Computed values

1. Ni5Pd7 (No. 12): DFT-r2SCAN mean Bader charge (Ni) 0.28 e, mean Bader charge (Pd) -0.20 e
2. MgGa2S4 (magnesium thiogallate) (No. 15): DFT-r2SCAN mean Bader charge (Mg) 1.71 e, mean Bader charge (Ga) 1.33 e, mean Bader charge (S) -1.09 e
3. Ba3In2P4 (No. 58): r2SCAN+rVV10 mean Bader charge (Ba) 1.35 e, mean Bader charge (In) 0.78 e, mean Bader charge (P) -1.40 e
4. C10H12N2O7 (No. 1): r2SCAN+rVV10 mean Bader charge (C) 0.70 e, mean Bader charge (H) 0.34 e, mean Bader charge (O) -1.24 e, mean Bader charge (N) -1.23 e
5. RbTlSiSe3 (No. 12): r2SCAN+rVV10 mean Bader charge (Rb) 0.82 e, mean Bader charge (Tl) 0.55 e, mean Bader charge (Si) 2.21 e, mean Bader charge (Se) -1.20 e
6. Ba3SnAs3 (No. 62): r2SCAN+rVV10 mean Bader charge (Ba) 1.31 e, mean Bader charge (Sn) 0.37 e, mean Bader charge (As) -1.43 e
7. Y6FeSe2 (No. 189): DFT-r2SCAN mean Bader charge (Y) 1.05 e, mean Bader charge (Fe) -2.86 e, mean Bader charge (Se) -1.71 e
8. RuAl3 (Cmcm): DFT-r2SCAN mean Bader charge (Ru) -4.16 e, mean Bader charge (Al) 1.39 e